We ran r2SCAN meta-GGA on Mg8Rh2Au in #12 and found that its computed band-gap energy is 0.00 eV.
When InSn2Sb in #122 is calculated with r²SCAN+rVV10 (remark: metallic, and in good metals electrons carry most of the heat), the bulk modulus divided by modulus of rigidity is 2.01, the longitudinal acoustic velocity is 3.54 km/s, the transverse sound velocity is 1.94 km/s, the average sound velocity is 2.16 km/s, the Debye temperature is 196 K and the lower limit of lattice thermal conductivity is 0.38 W/mK.